First-principles data

vdW-DF-cx run on Y4Sc3InN8 in P2/m, neutral Sc vacancy (site 1 of 2), 32-atom cell (remark: doubtful: the moment doesn't fit the electron count, so bands are partly filled on this k-mesh) finished: total magnetization of the cell = 2.163 Bohr magnetons, maximum atom-resolved spin moment = 0.249 Bohr magnetons